Simulation summary

formula  method  shortest interfacial Al–Ta bond, adsorbate Al to surface Ta [Å]  minimum Al(ads)-Al(surf) bond distance [Å]  shortest interfacial I–Al bond, adsorbate I to surface Al [Å]  length of the longest Al-C bond within the adsorbed species [Å]  longest C–C bond in the adsorbed species [Å]  Al-I bond length of the adsorbed species [Å]
AlCpI adsorbed on Al-terminated Al3Ta(110)  rev-vdW-DF2  2.62  2.89  2.85  2.47  1.45  2.77